First-principles data

Ba₁₁BiCu₆W₆O₃₆ (No. 1) by r2SCAN+U → density 7.69 g/cm³, energy above competing phases 29 meV/atom
Ni₂Cu₃Al₃ (No. 224) by DFT-r2SCAN → density 6.74 g/cm³, energy above competing phases 72 meV/atom, cohesive energy 4.34 eV/atom, states at Fermi level 0.34 per eV per atom
Zr₃Co₄Si₄ (No. 71) by DFT (LDA) → density 6.99 g/cm³, energy above competing phases 15 meV/atom, states at Fermi level 0.74 per eV per atom
Ba₂Cu₃O₆ (No. 94) by DFT-r2SCAN → density 5.51 g/cm³, energy above competing phases 33 meV/atom, cohesive energy 4.56 eV/atom
CsFeTi₂O₆ (No. 71) by r2SCAN+U → density 4.27 g/cm³, energy above competing phases 2 meV/atom
PtIn₂Te₂Se₂ (No. 156) by r2SCAN+rVV10 → density 6.91 g/cm³, energy above competing phases 21 meV/atom, cohesive energy 3.64 eV/atom
In7AlAs8 (P3m1) by r2SCAN+rVV10 → density 5.42 g/cm³, energy above competing phases 12 meV/atom, cohesive energy 3.30 eV/atom
LuScZrWRu₄ (No. 160) by DFT-r2SCAN → density 11.33 g/cm³, energy above competing phases 30 meV/atom, cohesive energy 6.38 eV/atom, states at Fermi level 0.12 per eV per atom
In₆WO₁₂ (No. 148) by DFT-r2SCAN → density 7.55 g/cm³, energy above competing phases 7 meV/atom, cohesive energy 4.89 eV/atom
As2Te3 (P21/c) by r2SCAN+rVV10 → density 5.73 g/cm³, energy above competing phases 23 meV/atom, cohesive energy 2.71 eV/atom; vs expt.: density 6.1 g/cm³; As2Te3 (C2/m): cohesive energy 2.64 eV per atom (heats of formation)
BaRuIrB2 (I-4m2) by DFT-r2SCAN → density 8.35 g/cm³, energy above competing phases -25 meV/atom, cohesive energy 6.08 eV/atom, states at Fermi level 0.54 per eV per atom
La₂Ti₃O₉ (No. 12) by r2SCAN+rVV10 → density 5.40 g/cm³, energy above competing phases 28 meV/atom, cohesive energy 7.09 eV/atom
pretulite (ScPO₄) by DFT-r2SCAN → density 3.69 g/cm³, energy above competing phases -151 meV/atom, cohesive energy 6.29 eV/atom; vs expt.: density 3.71 g/cm³ (pretulite, calculated from X-ray cell)
CsRhGeSeS₃ (No. 148) by DFT-r2SCAN → density 4.03 g/cm³, energy above competing phases 40 meV/atom, cohesive energy 3.81 eV/atom
CaPtO₃ (No. 148), spin polarization neglected by DFT-r2SCAN → density 7.38 g/cm³, cohesive energy 4.97 eV/atom
Sc₁₀Zr₅Ru₁₀Ag₉Al (No. 79) by DFT-r2SCAN → density 7.88 g/cm³, energy above competing phases 22 meV/atom, cohesive energy 5.14 eV/atom, states at Fermi level 0.28 per eV per atom
NaCaAlH₂F₄ (No. 150) by r2SCAN+rVV10 → density 2.50 g/cm³, energy above competing phases 32 meV/atom, cohesive energy 4.39 eV/atom
FeVO₃ (No. 148) by r2SCAN+U → density 5.07 g/cm³, energy above competing phases -1 meV/atom
MgCoIr (No. 63) by DFT-PBEsol → density 10.83 g/cm³, energy above competing phases 15 meV/atom, states at Fermi level 1.10 per eV per atom
CaPd3Be2 (P6/mmm) by DFT-r2SCAN → density 6.96 g/cm³, cohesive energy 4.31 eV/atom, states at Fermi level 0.266 per eV per atom
layered perovskite Sr₂VO₄ by DFT-r2SCAN → density 5.27 g/cm³, cohesive energy 5.85 eV/atom, states at Fermi level 0.26 per eV per atom
RuSi₂ (No. 64) by r2SCAN+rVV10 → density 6.28 g/cm³, energy above competing phases -46 meV/atom, cohesive energy 6.01 eV/atom
Ti₂BC (No. 63) by DFT-r2SCAN → density 4.68 g/cm³, energy above competing phases 34 meV/atom, cohesive energy 6.74 eV/atom, states at Fermi level 0.36 per eV per atom
Mg₃InN (No. 221) by DFT-r2SCAN → density 4.04 g/cm³, energy above competing phases 99 meV/atom, cohesive energy 2.89 eV/atom, states at Fermi level 0.26 per eV per atom
NbMo₃B₅ (No. 141) by DFT-r2SCAN → density 8.08 g/cm³, energy above competing phases 15 meV/atom, cohesive energy 6.62 eV/atom, states at Fermi level 0.35 per eV per atom
Ta₇S₂ (No. 139) by r2SCAN+rVV10 → density 14.20 g/cm³, cohesive energy 7.65 eV/atom, states at Fermi level 0.562 per eV per atom
HgCd (No. 194) by r2SCAN+rVV10 → density 11.54 g/cm³, energy above competing phases 16 meV/atom, cohesive energy 1.03 eV/atom, states at Fermi level 0.29 per eV per atom
Cd₄Se₃S (No. 31) by DFT-r2SCAN → density 5.34 g/cm³, energy above competing phases 2 meV/atom, cohesive energy 2.63 eV/atom
low-temperature tetragonal La₂NiO₄ by r2SCAN+U → density 6.95 g/cm³, energy above competing phases 10 meV/atom; vs expt.: La2NiO4 (Fmmm): density 7.02 g/cm³ (powder, 298 K, from literature cell parameters, X-ray density)
Ag₃(BF₄)Te (No. 198) by r2SCAN+rVV10 → density 6.11 g/cm³, energy above competing phases 0 meV/atom, cohesive energy 4.15 eV/atom
LiGaAlSbO₆ (No. 33) by r2SCAN+rVV10 → density 5.34 g/cm³, energy above competing phases 57 meV/atom, cohesive energy 5.12 eV/atom
Gd12Ga6Al10Hf3O48 (R-3) by DFT-r2SCAN → density 6.78 g/cm³, energy above competing phases 44 meV/atom, cohesive energy 6.55 eV/atom